DFT results

compound & symmetry & case & theory & remark & result \\
\hline
ferroelectric orthorhombic hafnium dioxide & - & Al$_{\mathrm{Hf}}$-Si$_{\mathrm{Hf}}$ pair, charge -1, C1 symmetry, local vibrational mode: the 3rd highest of 3 & HSE06 at r2SCAN's lattice & its lab check passed, but had no case like this; may lie within the host's longitudinal optical band & harmonic wavenumber 848 cm^-1 \\
β-Si3N4(0001) with 6.0 NH2 and 6.0 NH per nm² & - & band of the rock of SiH3 bonded to N (mixed with the bend of NH bonded to two Si; one mode per cell) at the reacting site after the step N-H* + SiH3(NiPr2) → N-SiH3* + HNiPr2, 1.5 nm² cell & r2SCAN+rVV10 & such values missed their lab check in r2SCAN+rVV10; the product may have lower forms & harmonic wavenumber 727 cm^-1; harmonic frequency with H replaced by D 545 cm^-1 \\
(101) surface of α-cristobalite SiO$_2$ with 4.9 Q³ silanols/nm² & - & band of the bend of CH bonded to two C and Hf (the 5th highest in wavenumber of 6 such; 2 modes per cell) at the reacting site before the step O-Hf(C5H5)(NMe2)(OH)* + H2O → O-Hf(C5H5)(OH)2* + HNMe2 (earlier: HfCp(NMe2)3 binds at O-H and loses NMe2 as HNMe2, then H2O replaces the grafted group's NMe2 with OH, releasing HNMe2), computational cell 1.6 nm² in area & r2SCAN+rVV10 & such values missed their lab check in r2SCAN+rVV10 & intensity-weighted band center in the harmonic approximation 919 cm^-1; harmonic frequency with H replaced by D 741 cm^-1 \\
B1 magnesia & - & N$_{\mathrm{O}}$-V$_{\mathrm{Mg}}$ pair, charge +1, Cs symmetry, local vibrational mode: the only one, mainly a stretch of O-N & RPBE at r2SCAN's lattice & its lab check passed, but had no case like this & harmonic wavenumber 1094 cm^-1 \\
β-Ga2O3 & C2/m & Li on Ga's site next to Si on Ga's site, charge 0, at a 4-fold site of Ga, C1 symmetry, local vibrational mode: the 3rd highest of 3, mainly a stretch of O-Si & HSE06 at r2SCAN's lattice & its lab check passed, but had no case like this; may lie within the host's longitudinal optical band & harmonic wavenumber 852 cm^-1 \\
monoclinic zirconium oxide & - & Ge$_{\mathrm{Zr}}$-O$_{\mathrm{i}}$ pair, charge +2, at a 3-fold site of O, C1 symmetry, local vibrational mode: the 2nd highest of 2, mainly a stretch of O-O & PBEsol at r2SCAN's lattice & its lab check passed, but had no case like this; may lie within the host's longitudinal optical band & harmonic wavenumber 818 cm^-1 \\
H–Si(100)(2×1) with one Si–H bond per dimer atom & - & band of the C-H stretch of CH2 bonded to C and N (the 2nd highest in wavenumber of 4 such; 3 modes per cell) at the reacting site after the step Si-H* + Hf(NEt2)4 → Si-Hf(NEt2)3* + HNEt2, computational cell 1.2 nm² in area & DFT-PBEsol & the product may have lower forms & intensity-weighted band center in the harmonic approximation 2871 cm^-1 \\
4H-silicon carbide & - & Mg substituting for Si neighboring vanadium substituting for Si, 4H polytype, charge -2, C1 symmetry, local vibrational mode: the highest of 4, mostly of atoms other than the defect's Mg, in a phonon gap & HSE06 at r2SCAN's lattice & its lab check passed, but had no case like this & harmonic wavenumber 707 cm^-1 \\
hydroxylated α-Al$_2$O$_3$(0001) with a bridging OH density of 15.3 nm⁻² & - & band of the bend of OH bonded to two Al (the 3rd highest in wavenumber of 3 such; one mode per cell) at the reacting site before the step O-H* + SiPh(OMe)3 → O-SiPh(OMe)2* + MeOH, computational cell 1.4 nm² in area & rev-vdW-DF2 & such values missed their lab check in r2SCAN+rVV10; less sure, as it couples to atoms that were held & harmonic wavenumber 749 cm^-1 \\
Ir(111) + 1/4 ML O (fcc hollows, 2×2) & - & band of the bend of IrH bonded to 9 Ir (the lower in wavenumber of 2 such; one mode per cell) at the reacting site after the step Pt(MeCp)Me3 → C9H15Pt* + H* (Pt(MeCp)Me3 dissociates at a C-H bond of the ring's methyl), computational cell 1.0 nm² in area & r2SCAN+rVV10 & such values missed their lab check in r2SCAN+rVV10; the product may have lower forms & harmonic wavenumber 481 cm^-1; harmonic frequency with H replaced by D 342 cm^-1 \\
OH-terminated amorphous InGaZnO$_4$ (6.9 OH nm⁻²) & - & band of the bend of OH bonded to two Zn (the lower in wavenumber of 2 such; one mode per cell) at the reacting site after the step O-H* + O-SiH2(NEt2)* → (O)2SiH2* + HNEt2 (earlier: SiH2(NEt2)2 binds at O-H and loses NEt2 as HNEt2), computational cell 1.2 nm² in area & rev-vdW-DF2 & such values missed their lab check in r2SCAN+rVV10; one small patch, and a learned potential made the glass; the product may have lower forms & harmonic wavenumber 577 cm^-1 \\
pristine Cu(111) & - & band of the bend of CH bonded to two C (mixed with the bend of CH bonded to two C and Ru; bend of CH bonded to two C and Cu; one mode per cell) at the reacting site after the step RuCp2 → Ru(C5H5)* + C5H5*, computational cell 0.9 nm² in area & rev-vdW-DF2 & such values missed their lab check in r2SCAN+rVV10; the product may have lower forms & harmonic wavenumber 838 cm^-1 \\
α-germanium & - & P$_{\mathrm{Ge}}$-O$_{\mathrm{i}}$ pair, at the measured lattice, charge +1, Cs symmetry, local vibrational mode: the 3rd highest of 4 & DFT-r2SCAN & - & harmonic wavenumber 379 cm^-1; harmonic mode frequency ω (64-site supercell, Brillouin zone sampled at one point) 379 cm^-1 \\
bixbyite indium sesquioxide & Ia-3 & Mg$_{\mathrm{In}}$-Si$_{\mathrm{In}}$ pair, charge 0, C1 symmetry, local vibrational mode: the 2nd highest of 6 found about its light atoms, mainly a stretch of O-Si & HSE06 at r2SCAN's lattice & its lab check passed, but had no case like this; the structure may be metastable in r2SCAN; further local modes may be missing & harmonic wavenumber 773 cm^-1 \\
bare Ru(0001) & - & band of the symmetric C-H stretch of CH3 bonded to O (one mode per cell) at the reacting site before the step OMe* → O* + CH3* (earlier: OMe is adsorbed alone), 1.0 nm² cell & DFT-PBEsol & such values missed their lab check in r2SCAN+rVV10 & harmonic wavenumber 2931 cm^-1 \\
HZO (HfZrO$_4$) & Pc & O$_{\mathrm{i}}$-O$_{\mathrm{i}}$ pair, polar orthorhombic phase, Hf and Zr in alternate (001) planes, charge 0, at a 3-fold site of O, C1 symmetry, local vibrational mode: the 2nd highest of 2, mainly a stretch of O-O & HSE06 at r2SCAN's lattice & its lab check passed, but had no case like this; the structure may be metastable in r2SCAN & harmonic wavenumber 1041 cm^-1 \\